Calculated properties

crystal & space group & system & method & result \\
\hline
InAlAsSb & R3m & (11-20) surface, 4.3 Å film & GGA-PBEsol & avg. NN distance r$_{NN}$ 2.531 Å; film thickness (nucleus to nucleus) 3.164 Å; minimum nearest-neighbour distance 2.409 Å \\
In$_2$GaPAs$_2$(010) surface & Imm2 & 4.2 Å film & GGA-PBEsol & avg. NN distance r$_{NN}$ 2.468 Å; film thickness (nucleus to nucleus) 3.615 Å; minimum nearest-neighbour distance 2.386 Å \\
ZnGa2S4 & - & (101) film, about 9 Å thick (on the ordered crystal's own axes), with Te for the outermost S & GGA-PBEsol & avg. NN distance r$_{NN}$ 2.297 Å; vertical distance between the top and bottom atoms 9.300 Å; minimum distance d$_{min}$ from a substitution site to any atom in the rest of the slab 2.465 Å \\
ZrTiN$_2$(11$\bar{2}$0) surface & P$\bar{6}$m2 & 4.6 Å film & GGA-PBE & avg. NN distance r$_{NN}$ 2.021 Å; film thickness (nucleus to nucleus) 3.042 Å; minimum nearest-neighbour distance 1.932 Å \\
In$_2$BrI & Amm2 & sheet, 2 layers & rev-vdW-DF2 & avg. NN distance r$_{NN}$ 3.126 Å; vertical distance between the top and bottom atoms 9.823 Å; average spacing between neighboring layers 6.222 Å \\
RbFeCl3 & P63/mmc & (10-10) surface, 12.2 Å film & r2SCAN meta-GGA & avg. NN distance r$_{NN}$ 2.644 Å; film thickness (nucleus to nucleus) 9.964 Å; minimum nearest-neighbour distance 2.425 Å \\
Zn$_4$S$_3$Se(11$\bar{2}$0) surface & P3m1 & 5.7 Å film & GGA-PBEsol & avg. NN distance r$_{NN}$ 2.282 Å; film thickness (nucleus to nucleus) 4.386 Å; minimum nearest-neighbour distance 2.237 Å \\
CoWP(001) surface & Pnma & 10.1 Å film & GGA-PBE & avg. NN distance r$_{NN}$ 2.264 Å; film thickness (nucleus to nucleus) 8.876 Å; minimum nearest-neighbour distance 2.172 Å \\
HfTaSe4 & C2/m & sheet, 4 layers & PBE+D3(BJ) & avg. NN distance r$_{NN}$ 2.613 Å; vertical distance between the top and bottom atoms 21.59 Å; average spacing between neighboring layers 6.101 Å \\
SnZnSi$_2$O$_6$(001) surface & C2/c & 7.7 Å film & r2SCAN meta-GGA & avg. NN distance r$_{NN}$ 1.692 Å; film thickness (nucleus to nucleus) 6.941 Å; minimum nearest-neighbour distance 1.590 Å \\
ReCoB & - & (100) film, about 8 Å thick, with Au for the outermost Co & GGA-PBEsol & avg. NN distance r$_{NN}$ 2.154 Å; vertical distance between the top and bottom atoms 8.194 Å; minimum distance d$_{min}$ from a substitution site to any atom in the rest of the slab 2.179 Å \\
Ge$_3$H & - & sheet, with F for the outermost H & GGA-PBEsol & avg. NN distance r$_{NN}$ 2.097 Å; vertical distance between the top and bottom atoms 10.71 Å; minimum distance d$_{min}$ from a substitution site to any atom in the rest of the slab 1.749 Å \\